{"formula": "Ti3Ni3Pd", "sg": "P63/m, no. 176", "xc": "r2SCAN", "Ni quadrupolar coupling magnitude [MHz]": 23.5, "frequency of the uppermost Ni NQR line [MHz]": 12.1, "zz component of the Pd electric-field-gradient tensor in its principal axis system [×10²¹ V/m²]": -4.83, "Pd quadrupolar asymmetry parameter η_Q": 0.00, "Pd quadrupolar coupling magnitude [MHz]": 77.1, "frequency of the uppermost Pd NQR line [MHz]": 23.1}
{"formula": "K2MnNb6Cl18", "sg": "R-3", "xc": "r2SCAN+U", "shear modulus G [GPa]": 17.5, "Young's modulus [GPa]": 43.8, "Poisson's ratio ν": 0.25, "ρ_calc [g/cm³]": 3.54, "bulk modulus [GPa]": 28.8, "universal anisotropic index": 0.21}
{"formula": "ScFe2CoC", "sg": "P4/mmm", "xc": "r2SCAN", "11 component of the elastic stiffness tensor in Voigt notation [GPa]": 300, "12 component of the elastic stiffness tensor in Voigt notation [GPa]": 55.7, "13 component of the elastic stiffness tensor in Voigt notation [GPa]": 64.3, "33 component of the elastic stiffness tensor in Voigt notation [GPa]": 291, "44 component of the elastic stiffness tensor in Voigt notation [GPa]": 46.3, "66 component of the elastic stiffness tensor in Voigt notation [GPa]": 74.8}
{"formula": "Nd2NiO4", "sg": "P42/ncm, no. 138", "xc": "r2SCAN+U", "electron effective mass for density of states calculations [m0]": 0.66, "effective density of states for electrons at T = 300 K [cm⁻³]": 1.3e+19, "separation between the lowest conduction band and the next one of the same spin [eV]": 0.29, "hole effective mass m_p* [m0]": 1.2, "DOS effective mass m*_DOS (holes) [m0]": 4.8, "effective valence band density of states (300 K) [cm⁻³]": 2.6e+20}